Computed values

Calculations on LaScNi4In2 in P-6m2 with HSE06 yield a DOS within ~0.2 eV of EF of 0.461 states/eV per atom, a polycrystalline shear modulus in the Voigt-Reuss-Hill approximation of 30.22 GPa, a VRH Young's modulus of 81.68 GPa, an elastic constant C11 of 151.2 GPa, an elastic constant C12 of 94.22 GPa and an elastic constant C13 of 57.21 GPa.

With PET-OMat-S (machine-learned potential), we obtain for Cd2 Mg3 O5 in R-3m a mean atomic volume of 11 Å³/atom.

Calculations on C1 Hf4 N3 in Pmmm with PBEsol (remark: without LO-TO splitting) yield a highest optical phonon frequency at Γ of 618 cm^-1.

With rVV10, we obtain for Pt1 Se8 Ta2 W1 in P3m1 a K0 of 43 GPa.

With PBEsol, we obtain for In2 Sb1 in P63/mmc (cell parameters taken from In2Bi) (remark: without LO-TO splitting) a highest optical phonon frequency at Γ of 105 cm^-1.

Calculations on Rh3 V1 in R-3m with r2SCAN+SOC yield a DOS within ~0.4 eV of EF of 0.683 states/eV per atom.

With PBEsol, we obtain for Sc1 Y2 in Cmcm (cell parameters taken from La2Sc) an electron-phonon coupling strength λ of 0.666 and a 300 K electron mean free path of 1.579 nm.

With PET-MAD-S 1.6 (machine-learned potential), we obtain for Ca1 F1 S1 in C2/m (remark: without LO-TO splitting) a highest optical phonon frequency at Γ of 473 cm^-1.

Calculations on Au1 Ga2 Zr1 in P4/mmm (under 1.5 GPa pressure) with SG4 yield a wavenumber of the lowest-lying optical phonon at the Brillouin zone centre (negative if imaginary) of 74.21 cm^-1.

With PBEsol, we obtain for C1 Co1 N2 in P63/mmc ((0001) plane strained biaxially by -3%) a DOS within ~0.2 eV of EF of 0.353 states/eV per atom, an energy relative to the unstrained structure of 11.56 meV/atom and an average in-plane normal stress (+ tensile, − compressive) of -7.486 GPa.

Calculations on Al1 As2 Ga3 In1 Sb3 in Cm with PET-MAD-S 1.6 (machine-learned potential) yield a mean atomic volume of 27 Å³/atom.

With HSE06, we obtain for Ba2 Ge4 Ni2 Sb1 Sn1 in Amm2 an E_form of -0.5 eV per atom.

Calculations on Mo1 Sn1 Te4 in P-6m2 with r2SCAN+rVV10 yield an E_form of -0.1 eV per atom.

With PET-MAD-S 1.6 (machine-learned potential), we obtain for Ba1 Bi1 F1 Sr1 in P4/nmm a K0 of 29 GPa.

Calculations on Co1 Ge1 Ni1 Zn1 in I-4m2 with HSE06 yield a wavenumber of the lowest-lying optical phonon at the Brillouin zone centre (negative if imaginary) of 125.5 cm^-1.

Calculations on CdPb3Se2STe in Cm with vdW-DF3-opt1 yield an E_form of -0.4 eV per atom.

Calculations on Ag1 Ba1 P1 in P-6m2 with M06 yield a calculated lowest direct bandgap of 2.035 eV.

With PBEsol, we obtain for As1 Mg2 Sb3 Sr4 in Cm a mean atomic volume of 32 Å³/atom.

Calculations on Ba1 H6 Pd1 in R-3m with PBEsol+SOC yield an effective mass of electrons of 0.36 m_0.

Calculations on In1 N2 Sc1 in P3m1 (under 12 GPa pressure) with r2SCAN (remark: without LO-TO splitting) yield a highest optical phonon frequency at Γ of 600 cm^-1.

With mTASK, we obtain for Br1 I1 Pb1 in C2/m a calculated VBM–CBM gap of 4.2 eV.

With TASK, we obtain for As2 Cs1 K1 O4 in C2 an effective mass of electrons of 1.42 m_0.

With PBEsol, we obtain for CaZn4 in I4/mmm (on the lattice of CaAl4) a ρ(300 K) of 18 uOhm cm.

With r2SCAN, we obtain for Cd1 Mg2 O3 in P-3m1 a mean atomic volume of 11 Å³/atom.